DFT results

conversion of adsorbed CHCHCHC and adsorbed oxygen into adsorbed CCHCHC and adsorbed OH on Ru(10-11) by optB88-vdW//rev-vdW-DF2 (remark: not checked against measurements) → reaction energy relative to isolated adsorbed species, without coadsorbate interactions 0.18 eV
dissociation of Mo(OH)Cl<sub>4</sub>* into MoCl<sub>4</sub>* and OH* on Mo/N-terminated β-Mo<sub>2</sub>N(001) by RPBE//rev-vdW-DF2 (remark: this method puts whole depositions too far uphill) → reaction energy relative to isolated adsorbed species, without coadsorbate interactions -0.11 eV